## L12 Fe₃Ge
DFT-r2SCAN results
current spin polarization: 85 %
smallest unscreened plasma frequency for any polarisation direction: 5.43 eV
ωp (maximum over directions): 5.43 eV
resistivity–MFP product: 11.7 10⁻¹⁶ Ω m²
(ρλ)_min (best transport axis): 11.7 10⁻¹⁶ Ω m²
highest ρλ among the transport axes: 11.7 10⁻¹⁶ Ω m²